First-principles data

According to r2SCAN+rVV10//rev-vdW-DF2, TiI4 adsorbed on Al-terminated γ-TiAl(110) precovered with 17.5 Al per nm² (1.37 nm² surface supercell) (remark: the same calculation in rev-vdW-DF2 missed its lab check on clean surfaces; the energy of spin polarization is rev-vdW-DF2's; an adsorbed state may be short-lived; it may split as it lands; the slab's lower magnetic state isn't used; it binds differently on the clean surface) has a ΔΔE_ads vs. clean surface (positive = weaker binding) of -1.32 eV. At the r2SCAN molecular dynamics level, a primary knock-on phosphorus atom in indium phosphide (InP) (space group F-43m) (PKA bonded to 4 In, 144-atom supercell, T = 0 K, recoil about 3° off [100] and 52° from the direction to a bonded neighbor, impact parameter 1.9 Å with the In atom 4.5 Å ahead, single trajectory at a PKA energy of 10.9 eV) shows an instantaneous KE of the primary recoil (t = 38.62 fs) of 3.34 eV, an instantaneous KE of the primary recoil (t = 58.64 fs) of 1.21 eV, an instantaneous KE of the primary recoil (t = 88.5 fs) of 0.14 eV, an instantaneous KE of the primary recoil (t = 130.24 fs) of 0.11 eV, an instantaneous KE of the primary recoil (t = 192.85 fs) of 0.48 eV and an instantaneous KE of the primary recoil (t = 291.98 fs) of 0.15 eV. According to DD-PBE0 on HSE06 geometries, Fe_{Ga}-O_{N} in gallium nitride (GaN) (charge 0, spin 2, about Cs symmetry, nucleus: Ga with 4 N at 1.92 to 1.96 Å, 3.09 Å from the atom with the most spin, mean of 2 alike) has a CQ(⁶⁹Ga) of -6.44 MHz and a local spin population from Voronoi analysis of 0.008 electrons. At the r2SCAN+rVV10 level, one NH3 molecule in GeO2 glass (at one cell's bottleneck, in a ring of 7 Ge and 7 O atoms, centred 1.79 Å from the nearest atom of the undisturbed glass, closest contact H to O 1.69 Å, at the transition state) (remark: a learned potential made the glass; a lower path may be missing) shows a molecular Bader charge of 0.18 e, a longest intramolecular bond length of 1.026 Å, a maximum atomic displacement of the glass of 0.84 Å and a glass strain energy of 1.81 eV. According to rev-vdW-DF2, the elementary step SiH2I2* → SiH2I* + I* on NbSi2(10-12) (Si termination) with CH3O pre-adsorbed at 7.8 per nm² (1.53 nm² surface supercell) (remark: this method missed its lab check on clean surfaces' barriers; the saddle has no imaginary mode on a rigid slab; the surface itself rearranges; the layer rearranges into a higher form than its reference, and a lower one may exist; it binds differently on the clean surface) has a change in transition-state energy from the clean surface, with both energies relative to the gas of 4.02 eV. According to r2SCAN+rVV10, the reaction AlCl3 → AlCl2* + Cl* (dissociative adsorption) on bare TiO2 anatase (101) (1.16 nm² surface cell) (remark: not checked against measurements) has a reactant Ead (negative for exothermic adsorption) of -2.74 eV, an E_rxn of the product vs. separated reactants of -2.65 eV and a ΔE_rxn relative to the separated reactants, best site found of -2.81 eV. According to r2SCAN meta-GGA, phosphorus trapped by the aluminum vacancy in Ti-Al compound TiAl3 (space group I4/mmm) (lowest-energy Al site, P coordinated by 4 Ti and 8 Al, vacancy formation energy included, P referenced to P2 gas and Al to the pure element) (remark: not checked against measurements) has a dissolution energy neglecting zero-point vibrations of -1.43 eV and an E_sol (with ZPE) of -1.41 eV. According to r2SCAN-D4/SMD//B3LYP-D4 with no outer waters and a literature proton hydration energy, the solution-phase equilibrium [Hf(H3SiO4)(OH)(H2O)5]²⁺ ⇌ [Hf(H3SiO4)(OH)2(H2O)3]⁺ + H⁺ + H2O (solvent: water) (ligand, in any protonation state: silicate) (remark: the same calculation in ωB97M-V/SMD missed its lab check; the method's mean absolute error on like measurements is 4.0 log units) has a pK_a at 25 °C of -2.4.